CO on an otherwise clean Ni(111) surface, coverage 1.20 per nm², intact by vdW-DF2 → shortest bond from adsorbate C to surface Ni 2.00 Å